First-principles data

ZnInSnCl5 (space group C2/c) was studied in r2SCAN+rVV10, where its electron band mass equals 1.60 m0.

Within DFT (r2SCAN), magnesium dititanate (space group C2/c) is found to have an electron band mass of 2.80 m0.

Li₅CrBr₄Cl₄ (space group Cmmm) was studied in r2SCAN+U, where its electron band mass equals 17.00 m0.

Within r2SCAN+rVV10, AgCd₂GaSe₄ (space group I4̄2m) is found to have an electron band mass of 0.11 m0.

C10H6BrN3S (space group P-1) was studied in r2SCAN+rVV10, where its electron band mass equals 4.60 m0.

Within DFT (r2SCAN), La3WO6Cl3 (space group P63/m) is found to have an electron band mass of 6.30 m0.

Cu₂CdSiS₄ (space group I4̄2m) was studied in DFT (r2SCAN), where its electron band mass equals 0.23 m0.

C₂H₁₂N₆O₈S₂Zn (space group I4̄2d) was studied in r2SCAN+rVV10, where its electron band mass equals 0.63 m0.